We ran r2SCAN meta-GGA on the C_O defect in c-In2O3 (charge state +2) (remark: such values missed their lab check, which had only other elements) and found that its In 3d binding energy shift relative to defect-free bulk in the initial-state approximation (single atom 1.9 Å from the defect centre) is 1.15 eV, its In 3d binding energy shift relative to defect-free bulk in the initial-state approximation (single atom 2.2 Å from the defect centre) is 0.95 eV, its In 3d binding energy shift relative to defect-free bulk in the initial-state approximation (single atom 2.6 Å from the defect centre) is 1.03 eV, its In 3d binding energy shift relative to defect-free bulk in the initial-state approximation (single atom 3.2 Å from the defect centre) is 0.65 eV, its In 3d binding energy shift relative to defect-free bulk in the initial-state approximation (single atom 3.5 Å from the defect centre) is 0.93 eV and its In 3d binding energy shift relative to defect-free bulk in the initial-state approximation (single atom 3.6 Å from the defect centre) is 1.28 eV.